Calculated properties

HSE06 on r2SCAN geometries run on InGaZnO4 in a low-density amorphous state at 4.75 g/cm³, O atom (bonded to 1 In and 3 Zn at 1.96 to 2.15 Å), defect-free, quenched sample 6 (remark: such values missed their lab check; a learned potential made the glass) finished: ¹⁷O quadrupole coupling constant (C_Q) = -1.88 MHz